First-principles data

C on N's site next to C on Si's site in β-Si3N4 (P63/m) (charge 0, spin 1/2, on the N site with 3 Si at a mean 1.73 Å, about Cs symmetry, nucleus: Si with 3 N at 1.73 to 1.75 Å and 1 C at 1.86 Å, 1.86 Å from the atom with the most spin) was studied in PBEsol on HSE06 geometries, where its Voronoi atomic spin population ρ equals 0.019 electrons.